{"compound": "2H-BaMnO₃", "space_group": "#194", "system": "(101̄0) surface plane", "method": "the study of adsorption in HSE06+D4 (starting from r²SCAN's structures)", "H adsorption energy (HSE06+D4) [eV]": -0.52}